According to rev-vdW-DF2, AgCuAl2 in No. 99 (at the lattice parameters of AgCuIn2) has an average distance from each atom to its closest neighbor of 2.784 Å and an average nearest-neighbor distance at the 13-coordinate Al site of 3.199 Å.

At the PBEsol level, MnAl4 in No. 229 (at the lattice parameters of MnGa4) shows an average distance from each atom to its closest neighbor of 2.387 Å and an average nearest-neighbor distance at the 2-coordinate Al site of 2.387 Å.